According to DFT-r2SCAN, W3PdB3 (Cmcm, orthorhombic) has a 5d-projected electron count per W site in the occupied bands of 4.9, a centre of gravity of the occupied W 5d states with respect to the Fermi energy of -3.89 eV, a 4d-projected electron count per Pd site in the occupied bands of 9.0, a centre of gravity of the occupied Pd 4d states with respect to the Fermi energy of -5.10 eV, a 2p-projected electron count per B site in the occupied bands of 2.6 and a centre of gravity of the occupied B 2p states with respect to the Fermi energy of -5.69 eV.

According to DFT-r2SCAN, AuHfN (I4/mmm, tetragonal) has a Fermi-level DOS projected onto Au 5d orbitals (per eV per Au atom) of 0.040, a Fermi-level DOS projected onto Hf 5d orbitals (per eV per Hf atom) of 0.22 and a Fermi-level DOS projected onto N 2p orbitals (per eV per N atom) of 0.046.